Task: estimate the r2SCAN with semicore states result for a Zn atom (bonded to 5 O at 1.95 to 2.33 Å) in amorphous In-Zn-O with In:Zn = 1:5 (undefected host, quenched structure no. 6) (remark: such values missed their lab check; a learned potential made the glass).
Answer: ⁶⁷Zn quadrupolar coupling constant C_Q -15.8 MHz

Task: estimate the r2SCAN with semicore states result for a Zn atom (bonded to 4 O at 1.91 to 2.03 Å) in amorphous In-Ga-Zn oxide (In:Ga:Zn = 2:1:2) (defect-free, quenched sample 7) (remark: such values missed their lab check; a learned potential made the glass).
Answer: ⁶⁷Zn quadrupolar coupling constant C_Q 29.2 MHz

Q: What does LAK on r2SCAN geometries give for a Zn atom (bonded to 4 O at 1.96 to 2.09 Å) in amorphous Ga-Zn-O with Ga:Zn = 1:5 (undefected host, quenched structure no. 7) (remark: such values missed their lab check; a learned potential made the glass)?
A: The ⁶⁷Zn quadrupolar coupling constant C_Q is 18.9 MHz.

Task: estimate the HSE06 on r2SCAN geometries result for a Zn atom (bonded to 4 O; 3.94 Å from the defect) at an O vacancy holding one H (charge +1; as H on metal; the missing O was bonded to 1 In and 3 Zn; nearest metals In at 1.8 Å, Zn at 2.1 Å, Zn at 2.3 Å, Zn at 3.1 Å and Zn at 3.3 Å) in amorphous In-Zn-O with In:Zn = 1:1 (remark: such values missed their lab check; a learned potential made the glass; includes a lasting rearrangement of the glass; the sign means little, as η is near 1).
Answer: ⁶⁷Zn quadrupolar coupling constant C_Q 17.2 MHz

Q: What does LAK on r2SCAN geometries give for a Zn atom (bonded to 4 O at 1.96 to 2.09 Å) in amorphous 2:3:1 indium-gallium-zinc oxide (undefected host, quenched structure no. 7) (remark: such values missed their lab check; a learned potential made the glass)?
A: The ⁶⁷Zn quadrupolar coupling constant C_Q is 10.5 MHz.

Q: What does LAK on r2SCAN geometries give for a Zn atom (bonded to 4 O; 3.87 Å from the defect) at an O vacancy holding two H (charge +2; as one H on metal and a hydroxyl; the missing O was bonded to 1 In and 3 Zn; nearest metals Zn at 1.7 Å, In at 1.9 Å, Zn at 2.2 Å, Zn at 2.7 Å and In at 3.3 Å) in amorphous In-Zn-O with In:Zn = 1:2 (remark: such values missed their lab check; a learned potential made the glass; the sign means little, as η is near 1)?
A: The ⁶⁷Zn quadrupolar coupling constant C_Q is -13.5 MHz.

Q: What does DFT (r2SCAN) give for a Zn atom (bonded to 4 O; 2.92 Å from the defect) at an O vacancy holding one H (charge -1; as H on metal; the missing O was bonded to 2 Ga and 1 Zn; nearest metals Ga at 1.5 Å, Ga at 1.7 Å, Zn at 2.3 Å, Ga at 3.2 Å and Ga at 3.3 Å) in amorphous In-Ga-Zn oxide (In:Ga:Zn = 1:3:2) (remark: such values missed their lab check; a learned potential made the glass; metals trap two of the electrons, and in HSE06 such forms are almost never as stable as charge +1)?
A: The ⁶⁷Zn quadrupolar coupling constant C_Q is 22.7 MHz and the η_Q is 0.39.

Q: What does DFT (r2SCAN) give for a Zn atom (bonded to 4 O; 2.51 Å from the defect) at an O vacancy (charge +2; the missing O was bonded to 1 Ga and 3 Zn; nearest metals Zn at 2.2 Å, Ga at 2.3 Å, Zn at 2.5 Å, Zn at 2.6 Å and Ga at 3.1 Å) in amorphous 1:3:6 indium-gallium-zinc oxide (remark: such values missed their lab check; a learned potential made the glass; includes a lasting rearrangement of the glass; the sign means little, as η is near 1)?
A: The ⁶⁷Zn quadrupolar coupling constant C_Q is -23.4 MHz and the η_Q is 0.95.

Q: What does DFT (r2SCAN) give for a Zn atom (with a share of the trapped electrons; neighbours O at 1.94, 2.05 and 2.31 Å; nearest metal Ga at 2.49 Å; 3.03 Å from the defect) at interstitial H (charge -1; as a hydroxyl; nearest metals Ga at 2.4 Å, Ga at 2.5 Å, Ga at 2.5 Å, Ga at 2.6 Å and Zn at 2.6 Å) in amorphous Ga-Zn-O with Ga:Zn = 5:1 (remark: such values missed their lab check; a learned potential made the glass; metals trap two of the electrons; includes a lasting rearrangement of the glass)?
A: The ⁶⁷Zn quadrupolar coupling constant C_Q is 30.3 MHz and the η_Q is 0.57.

Q: What does HSE06 on r2SCAN geometries give for a Zn atom (bonded to 5 O; to 4 O without the defect; 2.39 Å from the defect) at interstitial H (charge +1; as a hydroxyl; nearest metals Zn at 2.4 Å, In at 2.5 Å, Zn at 2.5 Å, Ga at 2.6 Å and Zn at 2.7 Å) in amorphous 3:2:1 indium-gallium-zinc oxide (remark: such values missed their lab check; a learned potential made the glass)?
A: The ⁶⁷Zn quadrupolar coupling constant C_Q is 18.0 MHz.

Q: What does r2SCAN with semicore states give for a Zn atom (bonded to 4 O at 1.91 to 2.20 Å) in amorphous 1:4:1 indium-gallium-zinc oxide (undefected host, quenched structure no. 4) (remark: such values missed their lab check; a learned potential made the glass)?
A: The ⁶⁷Zn quadrupolar coupling constant C_Q is 33.2 MHz.

Q: What does HSE06 on r2SCAN geometries give for a Zn atom (bonded to 4 O; 4.00 Å from the defect) at interstitial H (charge -1; as H on metal; nearest metals Ga at 1.6 Å, Zn at 2.1 Å, Ga at 2.9 Å, Zn at 3.0 Å and Zn at 3.3 Å) in amorphous Ga-Zn-O with Ga:Zn = 1:1 (remark: such values missed their lab check; a learned potential made the glass; usually not the lowest form at this charge)?
A: The ⁶⁷Zn quadrupolar coupling constant C_Q is 7.6 MHz.

Q: What does DFT (r2SCAN) give for a Zn atom (bonded to 4 O; 3.79 Å from the defect) at an O vacancy holding two H (charge 0; as two H on metals; the missing O was bonded to 1 In and 2 Zn; nearest metals Zn at 2.0 Å, In at 2.1 Å, Zn at 2.3 Å, In at 3.4 Å and In at 3.4 Å) in amorphous In-Zn-O with In:Zn = 2:1 (remark: such values missed their lab check; a learned potential made the glass; the sign means little, as η is near 1)?
A: The ⁶⁷Zn quadrupolar coupling constant C_Q is -13.2 MHz and the η_Q is 0.95.

Task: estimate the DFT (r2SCAN) result for a Zn atom (bonded to 4 O; 3.12 Å from the defect) at an O vacancy holding two H (charge +2; as one H on metal and a hydroxyl; the missing O was bonded to 2 Ga and 1 Zn; nearest metals Ga at 1.7 Å, Zn at 2.1 Å, Ga at 2.9 Å, Ga at 3.1 Å and Zn at 3.3 Å) in amorphous 1:2:1 indium-gallium-zinc oxide (remark: such values missed their lab check; a learned potential made the glass; includes a lasting rearrangement of the glass).
Answer: ⁶⁷Zn quadrupolar coupling constant C_Q 43.6 MHz and η_Q 0.23

Q: What does LAK on r2SCAN geometries give for a Zn atom (neighbours O at 1.87, 1.89 and 1.90 Å; nearest metal Zn at 2.72 Å; 3.52 Å from the defect) at interstitial H (charge +1; as a hydroxyl; nearest metals Zn at 2.3 Å, Zn at 2.5 Å, In at 2.6 Å, In at 2.9 Å and Zn at 2.9 Å) in amorphous In-Zn oxide (In:Zn = 1:3) (remark: such values missed their lab check; a learned potential made the glass; includes a lasting rearrangement of the glass)?
A: The ⁶⁷Zn quadrupolar coupling constant C_Q is 55.7 MHz and the η_Q is 0.21.

Task: estimate the DFT (r2SCAN) result for a Zn atom (bonded to 5 O; 3.93 Å from the defect) at interstitial H (charge -1; as a hydroxyl; nearest metals Zn at 2.6 Å, In at 2.7 Å, Ga at 2.8 Å, Zn at 2.8 Å and In at 2.8 Å) in amorphous In-Ga-Zn oxide (In:Ga:Zn = 5:1:6) (remark: such values missed their lab check; a learned potential made the glass; it may ionize in a larger cell; metals trap two of the electrons, and in HSE06 such forms are almost never as stable as charge +1).
Answer: ⁶⁷Zn quadrupolar coupling constant C_Q -10.7 MHz and η_Q 0.57